Formula, Symmetry, System, Method, Remark, Result
sinoite (disilicon dinitride oxide), -, "V(N), in its lowest form at each charge", DD-r2SCAN, not checked against measurements, "trace of the relaxation volume tensor for q = -1, E_F at the VBM -0.5 Å^3; relaxation volume ΔV_rel of the -1 charge state, Fermi energy at the conduction band edge -10.6 Å^3; biaxial strain coefficient of the formation energy ((001) plane, tensile strain positive) in charge state -1, Fermi energy at the valence-band maximum -146 meV/%; formation energy change per unit tensile strain under [100] uniaxial stress, q = -1, E_F at the valence band maximum -36 meV/%"
α-quartz silicon dioxide, -, "B(Si)-B(Si), in its lowest form at each charge", HSE06 hybrid DFT, the pair may not be bound; not checked against measurements, "trace of the relaxation volume tensor for q = -2, E_F at the VBM -31.6 Å^3; relaxation volume ΔV_rel of the -2 charge state, Fermi energy at the conduction band edge -65.2 Å^3; biaxial strain coefficient of the formation energy ((001) plane, tensile strain positive) in charge state -2, Fermi energy at the valence-band maximum 98 meV/%; rate of change of the formation energy with uniaxial-stress tensile strain along [100], q = -2, Fermi energy at the valence band edge, lowest value over orientations 36 meV/%; max. dE_f/dε over orientations (uniaxial stress ∥ [100], tensile ε > 0, q = -2, E_F = E_VBM) 68 meV/%"
hexagonal lanthana, "P-3m1, #164", "Ru(i), in the lowest form on its migration path", HSE06 hybrid DFT, not checked against measurements, "trace of the relaxation volume tensor for q = +1, E_F at the VBM 11.3 Å^3; relaxation volume ΔV_rel of the +1 charge state, Fermi energy at the conduction band edge 12.1 Å^3"
zinc-blende InP, F-43m, "N on P's site next to a vacancy of In, in its lowest form at each charge", r2SCAN meta-GGA, -, "trace of the relaxation volume tensor for q = -2, E_F at the VBM -30.4 Å^3; relaxation volume ΔV_rel of the -2 charge state, Fermi energy at the conduction band edge -57.8 Å^3; min. slope of formation energy vs. (001) biaxial tensile strain across orientational variants of the defect, q = -2, E_F = VBM 100 meV/%; max. slope of formation energy vs. (001) biaxial tensile strain across orientational variants of the defect, q = -2, E_F = VBM 126 meV/%; rate of change of the formation energy with uniaxial-stress tensile strain along [110], q = -2, Fermi energy at the valence band edge, lowest value over orientations 30 meV/%; max. dE_f/dε over orientations (uniaxial stress ∥ [110], tensile ε > 0, q = -2, E_F = E_VBM) 96 meV/%"
polar orthorhombic hafnia, "Pca21, #29", "H(i)-O(i), in its lowest form at each charge", DD-r2SCAN, not checked against measurements, "trace of the relaxation volume tensor for q = -1, E_F at the VBM 9.4 Å^3; relaxation volume ΔV_rel of the -1 charge state, Fermi energy at the conduction band edge 7.6 Å^3; biaxial strain coefficient of the formation energy ((001) plane, tensile strain positive) in charge state -1, Fermi energy at the valence-band maximum -109 meV/%; formation energy change per unit tensile strain under [100] uniaxial stress, q = -1, E_F at the valence band maximum -30 meV/%"
diamond cubic silicon, "Fd-3m, #227", "Na(i), in its lowest form at each charge", DD-r2SCAN, -, "trace of the relaxation volume tensor for q = +1, E_F at the VBM 14.6 Å^3; relaxation volume ΔV_rel of the +1 charge state, Fermi energy at the conduction band edge 11.9 Å^3; biaxial strain coefficient of the formation energy ((001) plane, tensile strain positive) in charge state +1, Fermi energy at the valence-band maximum -114 meV/%; formation energy change per unit tensile strain under [110] uniaxial stress, q = +1, E_F at the valence band maximum -54 meV/%"
rhodium metal, "Fm-3m, #225", "Mg(Rh)-V(Rh), in the lowest form on its migration path", r2SCAN meta-GGA, the same calculation in PBEsol missed its lab check, relaxation volume -2.7 Å^3
zinc blende gallium(III) arsenide, "F-43m, #216", "As(Ga), in its lowest form at each charge", HSE06 hybrid DFT, -, "relaxation volume of the defect with charge 0 10.9 Å^3; formation energy sensitivity to equibiaxial tensile strain in the (001) plane for the defect with charge 0, ∂E_form/∂ε -56 meV/%; strain derivative of the defect formation energy under uniaxial tension along [110], charge state 0 -28 meV/%"
hcp cobalt, -, Ta(Co), DFT (PBEsol), the same calculation in RPBE missed its lab check, "relaxation volume 5.6 Å^3; rate of change of formation energy with (001) in-plane biaxial tensile strain -123 meV/%; strain coefficient of the formation energy for uniaxial stress along [100], tension positive -36 meV/%"
iridium, "Fm-3m, #225", V(Ir), r2SCAN meta-GGA, -, "relaxation volume V_rel calculated with a supercell of 108 lattice sites -5.3 Å^3; vibrational part of the entropy of formation, ΔS_vib^f 2.7 k_B"
ordered Hf0.5Zr0.5O2, "Pc, #7", "F(O)-F(O), an ordered alloy, in its lowest form at each charge", HSE06 hybrid DFT, the pair may not be bound; not checked against measurements, "trace of the relaxation volume tensor for q = +2, E_F at the VBM 1.8 Å^3; relaxation volume ΔV_rel of the +2 charge state, Fermi energy at the conduction band edge 5.3 Å^3; biaxial strain coefficient of the formation energy ((001) plane, tensile strain positive) in charge state +2, Fermi energy at the valence-band maximum -35 meV/%; formation energy change per unit tensile strain under [100] uniaxial stress, q = +2, E_F at the valence band maximum -54 meV/%"
tantalum disilicide, "P6222, #180", Si(i), r2SCAN meta-GGA, -, relaxation volume V_rel calculated with a supercell of 243 lattice sites 18.3 Å^3; distance from the point-defect atom to the closest silicon atom 2.22 Å
titanium disilicide, "Cmcm, #63", "Pt(Si), the 4c Si site whose nearest neighbor is Si at 2.38 Å", r2SCAN meta-GGA, -, "relaxation volume V_rel calculated with a supercell of 216 lattice sites 6.7 Å^3; distance from the point-defect atom to the closest silicon atom 2.34 Å; Q_Bader(Pt), defect atom -1.85 e"
IGZO, "P2/m, #10", "N(O)-Si(Ga), with its cations ordered, in its lowest form at each charge", DD-r2SCAN, not checked against measurements, "trace of the relaxation volume tensor for q = +1, E_F at the VBM 0.1 Å^3; relaxation volume ΔV_rel of the +1 charge state, Fermi energy at the conduction band edge 3.8 Å^3"
WC-type tantalum mononitride, -, "H(i), in the lowest form on its migration path", RPBE, a doubtful electronic state; not checked against measurements, relaxation volume 2.6 Å^3
trimolybdenum silicide, "Pm-3n, #223", Co(Si), r2SCAN meta-GGA, it's magnetic in only some functionals, "relaxation volume V_rel calculated with a supercell of 216 lattice sites -0.2 Å^3; distance from the point-defect atom to the closest molybdenum atom 2.72 Å; Q_Bader(Co), defect atom -0.40 e; m_loc(Co defect), sign relative to the total moment of the cell 1.58 μ_B"
alpha-gallium(III) nitride, -, "Ni(i), in its lowest form at each charge", DD-r2SCAN, not checked against measurements, "trace of the relaxation volume tensor for q = +2, E_F at the VBM 9.7 Å^3; relaxation volume ΔV_rel of the +2 charge state, Fermi energy at the conduction band edge 21.8 Å^3; biaxial strain coefficient of the formation energy ((001) plane, tensile strain positive) in charge state +2, Fermi energy at the valence-band maximum -295 meV/%; formation energy change per unit tensile strain under [100] uniaxial stress, q = +2, E_F at the valence band maximum -99 meV/%"
rock-salt ZrN, Fm-3m, C on N's site, DFT (PBEsol), not checked against measurements, "relaxation volume 2.0 Å^3; rate of change of formation energy with (001) in-plane biaxial tensile strain -53 meV/%; strain coefficient of the formation energy for uniaxial stress along [100], tension positive -22 meV/%"
AuAl, "P21/m, #11", "V(Au), site of multiplicity 2 and symmetry m, lowest such form found, cell with β = 92°", r2SCAN meta-GGA, -, relaxation volume V_rel calculated with a supercell of 96 lattice sites -7.2 Å^3
periclase (magnesia), -, "Ga(i), in the lowest form on its migration path", DFT (PBEsol), a rival form or path lies close; not checked against measurements, "trace of the relaxation volume tensor for q = +1, E_F at the VBM 29.9 Å^3; relaxation volume ΔV_rel of the +1 charge state, Fermi energy at the conduction band edge 39.7 Å^3"
3C-silicon carbide, "F-43m, #216", "Mn(Si), in its lowest form at each charge", r2SCAN meta-GGA, not checked against measurements, "trace of the relaxation volume tensor for q = -1, E_F at the VBM 4.4 Å^3; relaxation volume ΔV_rel of the -1 charge state, Fermi energy at the conduction band edge 4.9 Å^3; min. slope of formation energy vs. (001) biaxial tensile strain across orientational variants of the defect, q = -1, E_F = VBM -158 meV/%; max. slope of formation energy vs. (001) biaxial tensile strain across orientational variants of the defect, q = -1, E_F = VBM -48 meV/%; rate of change of the formation energy with uniaxial-stress tensile strain along [110], q = -1, Fermi energy at the valence band edge, lowest value over orientations -84 meV/%; max. dE_f/dε over orientations (uniaxial stress ∥ [110], tensile ε > 0, q = -1, E_F = E_VBM) -25 meV/%"
monoclinic zirconium dioxide, "P21/c, #14", "Cl(O)-H(i), in its lowest form at each charge", DD-r2SCAN, not checked against measurements, "trace of the relaxation volume tensor for q = -1, E_F at the VBM 8.5 Å^3; relaxation volume ΔV_rel of the -1 charge state, Fermi energy at the conduction band edge 8.2 Å^3"
fluorite calcium fluoride, -, "H(i)-H(i), in its lowest form at each charge", r2SCAN meta-GGA, not checked against measurements, "relaxation volume of the defect with charge 0 4.9 Å^3; formation energy sensitivity to equibiaxial tensile strain in the (001) plane for the defect with charge 0, ∂E_form/∂ε -40 meV/%; minimum ∂E_form/∂ε over orientations, uniaxial tension along [110] with lateral relaxation, charge state 0 -15 meV/%; strain sensitivity of the defect formation energy under [110] uniaxial tensile stress, signed maximum over orientations (q = 0) -6 meV/%"
PdAl, "P213, #198", Pd(i), r2SCAN meta-GGA, -, "relaxation volume V_rel calculated with a supercell of 216 lattice sites 25.0 Å^3; distance from the point-defect atom to the closest aluminum atom 2.25 Å; Q_Bader(Pd), defect atom -1.66 e"
alpha-tantalum metal, -, Ir(Ta), r2SCAN meta-GGA, the same calculation in PBEsol missed its lab check, "relaxation volume -5.6 Å^3; rate of change of formation energy with (110) in-plane biaxial tensile strain 67 meV/%; strain coefficient of the formation energy for uniaxial stress along [100], tension positive 17 meV/%"
tetragonal germania, -, "V(Ge)-V(O), in its lowest form at each charge", r2SCAN meta-GGA, not checked against measurements, "trace of the relaxation volume tensor for q = -2, E_F at the VBM 6.5 Å^3; relaxation volume ΔV_rel of the -2 charge state, Fermi energy at the conduction band edge -9.9 Å^3; biaxial strain coefficient of the formation energy ((001) plane, tensile strain positive) in charge state -2, Fermi energy at the valence-band maximum -200 meV/%; formation energy change per unit tensile strain under [100] uniaxial stress, q = -2, E_F at the valence band maximum -53 meV/%"
calcium monosilicide, "Cmcm, #63", V(Ca), r2SCAN meta-GGA, -, relaxation volume V_rel calculated with a supercell of 96 lattice sites -1.8 Å^3
tungsten, "Im-3m, #229", "Al(W)-V(W), in the lowest form on its migration path", DFT (PBEsol), this method missed its lab check, relaxation volume -6.4 Å^3
zirconium disilicide, "Cmcm, #63", "hydrogen trapped by the zirconium vacancy, H next to 1 Si and 1 Zr", r2SCAN meta-GGA, "rough, from a coarse k-mesh", relaxation volume -4.4 Å^3
alpha-aluminum oxide, -, "Ni(i), in its lowest form at each charge", HSE06 hybrid DFT, not checked against measurements, "relaxation volume of the defect with charge 0 12.0 Å^3; formation energy sensitivity to equibiaxial tensile strain in the (001) plane for the defect with charge 0, ∂E_form/∂ε -243 meV/%; minimum ∂E_form/∂ε over orientations, uniaxial tension along [100] with lateral relaxation, charge state 0 -96 meV/%; strain sensitivity of the defect formation energy under [100] uniaxial tensile stress, signed maximum over orientations (q = 0) -72 meV/%"
zinc-blende GaP, F-43m, "vacancy of Ga next to a vacancy of P, in its lowest form at each charge", DD-r2SCAN, not checked against measurements, "trace of the relaxation volume tensor for q = -2, E_F at the VBM -20.9 Å^3; relaxation volume ΔV_rel of the -2 charge state, Fermi energy at the conduction band edge -15.2 Å^3; min. slope of formation energy vs. (001) biaxial tensile strain across orientational variants of the defect, q = -2, E_F = VBM 105 meV/%; max. slope of formation energy vs. (001) biaxial tensile strain across orientational variants of the defect, q = -2, E_F = VBM 196 meV/%; rate of change of the formation energy with uniaxial-stress tensile strain along [110], q = -2, Fermi energy at the valence band edge, lowest value over orientations 48 meV/%; max. dE_f/dε over orientations (uniaxial stress ∥ [110], tensile ε > 0, q = -2, E_F = E_VBM) 144 meV/%"
β-Si3N4, P63/m, "interstitial Sn, in the lowest form on its migration path", HSE06 hybrid DFT, not checked against measurements, "trace of the relaxation volume tensor for q = +2, E_F at the VBM 7.2 Å^3; relaxation volume ΔV_rel of the +2 charge state, Fermi energy at the conduction band edge 11.6 Å^3"